DFT results

LAK on r2SCAN geometries predicts that an O atom (neighbours Ga at 1.96 Å (which has 4 O), Ga at 1.97 Å (4 O), In at 2.17 Å (4 O); 2.24 Å from the defect) at an O vacancy (charge +2; the missing O was bonded to 3 In and 1 Ga; nearest metals Ga at 2.0 Å, In at 2.3 Å, In at 2.7 Å, In at 2.8 Å and In at 3.1 Å) in amorphous In-Ga oxide (In:Ga = 3:1) (remark: such values missed their lab check; a learned potential made the glass; the sign means little, as η is near 1) has a ¹⁷O C_Q of 4.73 MHz and an asymmetry parameter of the nuclear quadrupole interaction of 0.96.
r2SCAN gives an O atom (bonded to 1 In and 3 Zn; 3.04 Å from the defect) at an O vacancy with one H 2.7 Å away (charge -1; as H on metal; the missing O was bonded to 4 Zn; the metals nearest to the vacant site are Zn at 1.6 Å, Zn at 1.7 Å, Zn at 1.7 Å, Zn at 2.8 Å and Zn at 3.1 Å) in amorphous In-Zn oxide (In:Zn = 1:5) (remark: such values missed their lab check; a learned potential made the glass; metals trap two of the electrons, and in HSE06 such forms are almost never as stable as charge +1) a ¹⁷O C_Q of 2.63 MHz and an asymmetry parameter of the nuclear quadrupole interaction of 0.55.